First-principles data

At the PET-OMat-S (machine-learned potential) level, Ba4AsCl5 (Immm) shows a G_VRH of 12.02 GPa, a Young's modulus E in the Hill approximation of 30.63 GPa, a frequency of the highest optical mode at Γ in the computed cell of 175.2 cm-1, a Poisson's ratio (Voigt–Reuss–Hill average) of 0.274, a v_L (polycrystal) of 3.306 km/s and an aggregate shear-wave velocity V_S of 1.844 km/s.
According to DFT (PBEsol), hexagonal ZnCdCs2P2 (P-6m2) has a G_VRH of 21.62 GPa, a Young's modulus E in the Hill approximation of 53.69 GPa, a single-crystal elastic constant C11 of 86.72 GPa, a single-crystal elastic constant C12 of 32.17 GPa and a single-crystal elastic constant C13 of 9.99 GPa.
At the DFT (PBEsol) level, tetragonal Al2Ga4Sb3As3 (P-4m2) shows a G_VRH of 34.13 GPa, a Young's modulus E in the Hill approximation of 85.92 GPa, a single-crystal elastic constant C11 of 110.9 GPa, a single-crystal elastic constant C12 of 24.14 GPa, a single-crystal elastic constant C13 of 43.08 GPa and a single-crystal elastic constant C33 of 91.84 GPa.
At the PET-OMAD-S (machine-learned potential) level, tetragonal Zn2TiSb (P4/mmm) shows a G_VRH of 44.54 GPa, a Young's modulus E in the Hill approximation of 116.1 GPa, a single-crystal elastic constant C11 of 165.8 GPa, a single-crystal elastic constant C12 of 78.16 GPa, a single-crystal elastic constant C13 of 68.31 GPa and a single-crystal elastic constant C33 of 130.5 GPa.
At the Stillinger-Weber (force field) level, rhombohedral Zn6SeTe5 (R3) shows a G_VRH of 23.61 GPa, a Young's modulus E in the Hill approximation of 62.65 GPa, a single-crystal elastic constant C11 of 94.03 GPa, a single-crystal elastic constant C12 of 45.97 GPa, a single-crystal elastic constant C13 of 41.52 GPa and a single-crystal elastic constant C33 of 96.29 GPa.
At the MACE-MPA-0 (machine-learned potential) level, tetragonal GaCu2Ir (P4/mmm) shows a G_VRH of 57.44 GPa, a Young's modulus E in the Hill approximation of 156.1 GPa, a single-crystal elastic constant C11 of 230.2 GPa, a single-crystal elastic constant C12 of 194.4 GPa, a single-crystal elastic constant C13 of 144.0 GPa and a single-crystal elastic constant C33 of 240.1 GPa.
According to MACE-MPA-0 (machine-learned potential), monoclinic Y4SbP2Se (P2/m) has a G_VRH of 50.33 GPa, a Young's modulus E in the Hill approximation of 123.7 GPa, a Poisson's ratio (Voigt–Reuss–Hill average) of 0.229, a v_L (polycrystal) of 5.261 km/s, an aggregate shear-wave velocity V_S of 3.121 km/s and a θ_D^el of 352.7 K.
According to PET-MAD-S 1.6 (machine-learned potential), triclinic CsFrBr2Cl2 (P-1) has a G_VRH of 8.18 GPa, a Young's modulus E in the Hill approximation of 20.38 GPa, a frequency of the highest optical mode at Γ in the computed cell of 249.8 cm-1, a formation energy referenced to the C2/m phases of FrBrCl and CsBrCl of -19.13 meV atom⁻¹, a Poisson's ratio (Voigt–Reuss–Hill average) of 0.246 and a v_L (polycrystal) of 2.486 km/s.
According to Stillinger-Weber (force field), Hg2ZnTe3 (Imm2) has a G_VRH of 15.87 GPa, a Young's modulus E in the Hill approximation of 42.62 GPa, a Poisson's ratio (Voigt–Reuss–Hill average) of 0.343, a v_L (polycrystal) of 2.999 km/s, an aggregate shear-wave velocity V_S of 1.465 km/s and a θ_D^el of 154.7 K.
According to PET-OMAD-S (machine-learned potential), InB4PSb2As2 (P1) has a G_VRH of 68.65 GPa, a Young's modulus E in the Hill approximation of 168.6 GPa, a frequency of the highest optical mode at Γ in the computed cell of 651.1 cm-1, a formation energy referenced to the I-4 phases of InB4PSb4 and InB4PAs4 of 23.42 meV atom⁻¹, a Poisson's ratio (Voigt–Reuss–Hill average) of 0.228 and a H_V (empirical estimate) of 10.37 GPa.
At the PET-OMat-S+D3(BJ) (machine-learned potential) level, ZnSbI (Cmcm) shows a G_VRH of 12.04 GPa, a Young's modulus E in the Hill approximation of 30.53 GPa and a Poisson's ratio (Voigt–Reuss–Hill average) of 0.268.
According to PET-OMat-S (machine-learned potential), tetragonal Cd2GeSiN4 (I-4) has a G_VRH of 77.01 GPa, a Young's modulus E in the Hill approximation of 198.1 GPa, a single-crystal elastic constant C11 of 244.9 GPa, a single-crystal elastic constant C12 of 110.3 GPa, a single-crystal elastic constant C13 of 126.6 GPa and a single-crystal elastic constant C33 of 182.1 GPa.
According to PET-OMat-S (machine-learned potential), rhombohedral GaIn3Sc3N7 (R3m) has a G_VRH of 105.3 GPa, a Young's modulus E in the Hill approximation of 263.8 GPa, a single-crystal elastic constant C11 of 332.3 GPa, a single-crystal elastic constant C12 of 122.5 GPa, a single-crystal elastic constant C13 of 82.97 GPa and a single-crystal elastic constant C33 of 359.4 GPa.
According to MACE-MPA-0 (machine-learned potential), orthorhombic SnCdBaO4 (Pmc2_1) has a G_VRH of 35.29 GPa, a Young's modulus E in the Hill approximation of 90.14 GPa, a frequency of the highest optical mode at Γ in the computed cell of 527.6 cm-1, a formation energy referenced to the Pbam phases of Ba2SnO4 and Cd2SnO4 of 9.888 meV atom⁻¹, a Poisson's ratio (Voigt–Reuss–Hill average) of 0.277 and a v_L (polycrystal) of 4.235 km/s.
At the MACE-MPA-0+D3(BJ) (machine-learned potential) level, rhombohedral Mg2Cd3Se2Te3 (R3m) shows a G_VRH of 12.03 GPa, a Young's modulus E in the Hill approximation of 32.96 GPa, a single-crystal elastic constant C11 of 63.46 GPa, a single-crystal elastic constant C12 of 34.57 GPa, a single-crystal elastic constant C13 of 28.97 GPa and a single-crystal elastic constant C33 of 67.23 GPa.
According to SevenNet-0 (machine-learned potential), orthorhombic Ag4PdNi (Pmmm) has a G_VRH of 19.15 GPa, a Young's modulus E in the Hill approximation of 54.25 GPa, a Poisson's ratio (Voigt–Reuss–Hill average) of 0.416, a v_L (polycrystal) of 3.622 km/s, an aggregate shear-wave velocity V_S of 1.372 km/s and a θ_D^el of 183.1 K.
According to PET-OMat-S+D3(BJ) (machine-learned potential), hexagonal NbKTe2 (P6_3/mmc) has a G_VRH of 28.81 GPa, a Young's modulus E in the Hill approximation of 72.67 GPa, a single-crystal elastic constant C11 of 84.90 GPa, a single-crystal elastic constant C12 of 38.44 GPa, a single-crystal elastic constant C13 of 27.45 GPa and a single-crystal elastic constant C33 of 99.88 GPa.
According to PET-MAD-S 1.6 (machine-learned potential), orthorhombic AlCdInSc (Pmmm) has a G_VRH of 38.46 GPa, a Young's modulus E in the Hill approximation of 97.60 GPa, a Poisson's ratio (Voigt–Reuss–Hill average) of 0.269, a v_L (polycrystal) of 4.464 km/s, an aggregate shear-wave velocity V_S of 2.510 km/s and a θ_D^el of 304.6 K.
At the DFT (PBEsol) level, orthorhombic GaIn2BAs4 (Pmm2) shows a G_VRH of 36.60 GPa, a Young's modulus E in the Hill approximation of 93.47 GPa, a Poisson's ratio (Voigt–Reuss–Hill average) of 0.277, a H_V (empirical estimate) of 5.526 GPa, a v_L (polycrystal) of 4.611 km/s and an aggregate shear-wave velocity V_S of 2.561 km/s.
According to DFT (PBEsol), cubic In4Ag4TiZr3 (P-43m) has a G_VRH of 39.01 GPa, a Young's modulus E in the Hill approximation of 103.8 GPa, a frequency of the highest optical mode at Γ in the computed cell of 207.3 cm-1, a formation energy referenced to the F-43m phases of ZrAgIn and TiAgIn of 6.564 meV atom⁻¹, a Poisson's ratio (Voigt–Reuss–Hill average) of 0.331 and a v_L (polycrystal) of 4.458 km/s.
According to PBEsol+D3(BJ), CsIF6 (R-3m) has a G_VRH of 6.56 GPa, a Young's modulus E in the Hill approximation of 17.36 GPa, a single-crystal elastic constant C11 of 31.72 GPa, a single-crystal elastic constant C12 of 13.26 GPa and a single-crystal elastic constant C13 of 9.46 GPa.
According to PET-OMAD-S (machine-learned potential), monoclinic Ge3PbC4 (Pm) (remark: doubtful: the cell is unstable against strain in DFT) has a G_VRH of 27.71 GPa, a Young's modulus E in the Hill approximation of 73.75 GPa, a Poisson's ratio (Voigt–Reuss–Hill average) of 0.331, a v_L (polycrystal) of 4.026 km/s, an aggregate shear-wave velocity V_S of 2.025 km/s and a θ_D^el of 277.0 K.
At the MACE-MPA-0 (machine-learned potential) level, tetragonal ZnCuPt2 (P4/mmm) shows a G_VRH of 63.27 GPa, a Young's modulus E in the Hill approximation of 168.9 GPa, a single-crystal elastic constant C11 of 243.3 GPa, a single-crystal elastic constant C12 of 138.9 GPa, a single-crystal elastic constant C13 of 147.7 GPa and a single-crystal elastic constant C33 of 189.4 GPa.
According to Stillinger-Weber (force field), rhombohedral Zn4HgSeTe4 (R3m) has a G_VRH of 20.15 GPa, a Young's modulus E in the Hill approximation of 53.71 GPa, a single-crystal elastic constant C11 of 78.05 GPa, a single-crystal elastic constant C12 of 39.36 GPa, a single-crystal elastic constant C13 of 39.29 GPa and a single-crystal elastic constant C33 of 91.34 GPa.
According to r2SCAN meta-GGA, fluorite calcium fluoride (initially fluorite-type) has a G_VRH of 44.91 GPa, a Young's modulus E in the Hill approximation of 115.7 GPa, a single-crystal elastic constant C11 of 171.3 GPa, a single-crystal elastic constant C12 of 50.58 GPa and a single-crystal elastic constant C44 of 36.79 GPa. Experimentally, it has a shear modulus of 42.7 GPa (polycrystal, 298 K, Hill average computed from single-crystal elastic constants), a Young's modulus of 103 GPa, a C11 of 164.2 GPa (single crystal, 298 K), a C12 of 43.98 GPa (single crystal, 298 K) and a C44 of 34.7 GPa (fluorite, single crystal, 293 K, ultrasonic).
At the PET-OMat-S (machine-learned potential) level, hexagonal BiInAu (P6_3mc) shows a G_VRH of 11.15 GPa, a Young's modulus E in the Hill approximation of 31.17 GPa, a single-crystal elastic constant C11 of 78.53 GPa, a single-crystal elastic constant C12 of 54.14 GPa, a single-crystal elastic constant C13 of 38.93 GPa and a single-crystal elastic constant C33 of 53.71 GPa.
According to PET-OMAD-S (machine-learned potential), monoclinic Hg3Cd3Se2Te2S2 (Cm) has a G_VRH of 13.65 GPa, a Young's modulus E in the Hill approximation of 37.44 GPa, a frequency of the highest optical mode at Γ in the computed cell of 266.5 cm-1, a formation energy referenced to the Cm phases of Cd3Hg3Se2Te4 and Cd3Hg3Se2S4 of 10.30 meV atom⁻¹, a Poisson's ratio (Voigt–Reuss–Hill average) of 0.371 and a v_L (polycrystal) of 3.143 km/s.
According to WC, rhombohedral BiLi2Rb (R-3m) has a G_VRH of 11.50 GPa, a Young's modulus E in the Hill approximation of 27.45 GPa, a single-crystal elastic constant C11 of 54.45 GPa, a single-crystal elastic constant C12 of 8.09 GPa and a single-crystal elastic constant C13 of 1.17 GPa.
At the SevenNet-l3i5 (machine-learned potential) level, Pb3HgSn2S6 (C2/m) shows a G_VRH of 11.22 GPa, a Young's modulus E in the Hill approximation of 28.37 GPa, a Poisson's ratio (Voigt–Reuss–Hill average) of 0.264, a v_L (polycrystal) of 2.357 km/s, an aggregate shear-wave velocity V_S of 1.334 km/s and a θ_D^el of 146.4 K.
At the DFT (PBEsol) level, triclinic TlRb3Si2Se6 (P1) shows a G_VRH of 5.99 GPa, a Young's modulus E in the Hill approximation of 15.64 GPa, a frequency of the highest optical mode at Γ in the computed cell of 458.5 cm-1, a formation energy referenced to the P-1 phases of Tl2SiSe3 and Rb2SiSe3 of -4.764 meV atom⁻¹, a Poisson's ratio (Voigt–Reuss–Hill average) of 0.306 and a v_L (polycrystal) of 2.233 km/s.
At the PET-OMAD-S (machine-learned potential) level, orthorhombic ordered Mg0.875Hg0.125O (Cmmm) shows a G_VRH of 90.69 GPa, a Young's modulus E in the Hill approximation of 226.1 GPa, a Poisson's ratio (Voigt–Reuss–Hill average) of 0.246, a v_L (polycrystal) of 7.260 km/s, an aggregate shear-wave velocity V_S of 4.212 km/s and a θ_D^el of 643.2 K.
At the PET-OMat-S (machine-learned potential) level, tetragonal CoFe3Sc6Mg2 (I4mm) shows a G_VRH of 35.67 GPa, a Young's modulus E in the Hill approximation of 91.09 GPa, a frequency of the highest optical mode at Γ in the computed cell of 298.3 cm-1, a formation energy referenced to the P4/mmm phases of MgSc3Co2 and MgSc3Fe2 of -7.179 meV atom⁻¹, a Poisson's ratio (Voigt–Reuss–Hill average) of 0.277 and a v_L (polycrystal) of 5.258 km/s.